[HSE06] cubic yttrium oxide, Cl substituting for O (Cl_O), Q = -1, S = 1, ~C1: spin population summed over all Cl atoms = 0.01 electrons, spin population summed over all O atoms = 0.68 electrons, spin population summed over all Y atoms = 1.30 electrons